DFT results

Formula, Symmetry, Case, Method, Remark, Result
P1 Ru1 Sr1 Zn1, "P4/nmm, No. 129", -, vdW-DF-C09, -, calculated band gap Eg 0.00 eV
L12 CrPt3, "Pm-3m, No. 221", "ruthenium on the chromium site (Ru_Cr), 1 out of 8", HSE12s, -, "near-Fermi-level density of states (DOS, window half-width ≈ 0.4 eV) 0.507 states/eV per atom; spin polarisation near the Fermi level 18.02 %; largest local magnetic moment (spin contribution) 3.843 Bohr magnetons"
orthorhombic SrCuO2, -, "hafnium on the copper site (Hf_Cu), 1 out of 8", HSE, "doubtful: the cells may differ in a second way, such as a distortion that only some of them made, so their differences needn't come from the stated change", substitutional energy -6.11 eV
L12 CrNi3, -, -, rev-vdW-DF2, -, "near-Fermi-level density of states (DOS, window half-width ≈ 0.4 eV) 1.211 states/eV per atom; spin polarisation near the Fermi level 65.22 %; largest local magnetic moment (spin contribution) 2.031 Bohr magnetons"